Simulation summary

PdRhSrSb2 (P4/nmm, No. 129) by DFT (r2SCAN) → bare intraband plasma frequency ħω_p 4.58 eV, minimum Drude plasma frequency over polarization directions 3.42 eV, lowest plasmon energy ħω_pl 14.15 eV, plasmonic FOM (−Re ε/Im ε) at 633 nm 0.90, fraction of incident sunlight absorbed by an opaque specimen 41 %, T_lum (film thickness 10 nm) 55 %
Au8Ga (Immm) by DFT (r2SCAN) → bare intraband plasma frequency ħω_p 7.10 eV, minimum Drude plasma frequency over polarization directions 6.88 eV, plasmonic FOM (−Re ε/Im ε) at 633 nm 2.3, fraction of incident sunlight absorbed by an opaque specimen 22 %, T_lum (film thickness 10 nm) 48 %, width of the hyperbolic region 0.00 eV
In2Pd3Y (P-3m1, No. 164) by DFT (r2SCAN) → bare intraband plasma frequency ħω_p 5.04 eV, minimum Drude plasma frequency over polarization directions 4.06 eV, lowest plasmon energy ħω_pl 12.03 eV, plasmonic FOM (−Re ε/Im ε) at 633 nm 0.76, fraction of incident sunlight absorbed by an opaque specimen 36 %, T_lum (film thickness 10 nm) 47 %
Al4ZnAg (C2/m, No. 12) by DFT (r2SCAN) → bare intraband plasma frequency ħω_p 9.17 eV, minimum Drude plasma frequency over polarization directions 8.79 eV, lowest plasmon energy ħω_pl 15.01 eV, plasmonic FOM (−Re ε/Im ε) at 633 nm 1.1, fraction of incident sunlight absorbed by an opaque specimen 16 %, T_lum (film thickness 10 nm) 10 %
InRhAg2 (P4/mmm, No. 123) by DFT (r2SCAN) → bare intraband plasma frequency ħω_p 4.53 eV, minimum Drude plasma frequency over polarization directions 3.44 eV, plasmonic FOM (−Re ε/Im ε) at 633 nm 0.14, fraction of incident sunlight absorbed by an opaque specimen 42 %, T_lum (film thickness 10 nm) 31 %, width of the hyperbolic region 0.00 eV
CoTa5 (Cmmm, No. 65) by DFT (r2SCAN) → bare intraband plasma frequency ħω_p 5.57 eV, minimum Drude plasma frequency over polarization directions 4.94 eV, lowest plasmon energy ħω_pl 21.74 eV, plasmonic FOM (−Re ε/Im ε) at 633 nm 0.21, fraction of incident sunlight absorbed by an opaque specimen 35 %, T_lum (film thickness 10 nm) 21 %
InZn8Mg3 (P3m1, No. 156) by DFT (r2SCAN) → bare intraband plasma frequency ħω_p 6.06 eV, minimum Drude plasma frequency over polarization directions 5.98 eV, lowest plasmon energy ħω_pl 12.00 eV, plasmonic FOM (−Re ε/Im ε) at 633 nm 1.0, fraction of incident sunlight absorbed by an opaque specimen 18 %, T_lum (film thickness 10 nm) 10 %
Mg3Zn4Ga4 (Immm) by DFT (r2SCAN) → bare intraband plasma frequency ħω_p 7.15 eV, minimum Drude plasma frequency over polarization directions 4.40 eV, lowest plasmon energy ħω_pl 13.18 eV, fraction of incident sunlight absorbed by an opaque specimen 26 %, T_lum (film thickness 10 nm) 7 %, width of the hyperbolic region 0.27 eV
CuNiLaSi2 (I-4m2, No. 119) by DFT (r2SCAN) → bare intraband plasma frequency ħω_p 5.16 eV, minimum Drude plasma frequency over polarization directions 4.77 eV, lowest plasmon energy ħω_pl 15.06 eV, fraction of incident sunlight absorbed by an opaque specimen 47 %, T_lum (film thickness 10 nm) 35 %, width of the hyperbolic region 0.00 eV
BiSnSe3 (P21/m) by r2SCAN+rVV10 → bare intraband plasma frequency ħω_p 2.12 eV, minimum Drude plasma frequency over polarization directions 1.32 eV, lowest plasmon energy ħω_pl 16.89 eV, fraction of incident sunlight absorbed by an opaque specimen 61 %, T_lum (film thickness 10 nm) 35 %, width of the hyperbolic region 0.00 eV
Fe3ScGe2 (P6_3/mmc, No. 194) by DFT (r2SCAN) → bare intraband plasma frequency ħω_p 4.08 eV, minimum Drude plasma frequency over polarization directions 3.76 eV, lowest plasmon energy ħω_pl 17.36 eV, plasmonic FOM (−Re ε/Im ε) at 633 nm 0.20, fraction of incident sunlight absorbed by an opaque specimen 42 %, T_lum (film thickness 10 nm) 27 %
Ba3Au2Zn3 (Cmcm) by DFT (r2SCAN) → bare intraband plasma frequency ħω_p 2.71 eV, minimum Drude plasma frequency over polarization directions 1.99 eV, lowest plasmon energy ħω_pl 7.82 eV, plasmonic FOM (−Re ε/Im ε) at 633 nm 0.89, fraction of incident sunlight absorbed by an opaque specimen 35 %, T_lum (film thickness 10 nm) 43 %